crystal, space group, theory, heat of formation [eV per atom]
Co₂₄GaN₆Zn₇, R-3m, r2SCAN, 0.00
Ba2Th3CSb3, P63/mcm, r2SCAN, -0.90
GaTa₃, P4/nmm, r2SCAN, -0.02
AlBa₂KO₄, P2₁3, r2SCAN, -2.75
O₇P₂V, C2/c, r2SCAN, -2.41
AlNi₅Te₂, I4/mmm, PBEsol, -0.24
Al₃Cu₂Sr, P6/mmm, r2SCAN, -0.32
CuSbTe, Cm, r2SCAN, 0.03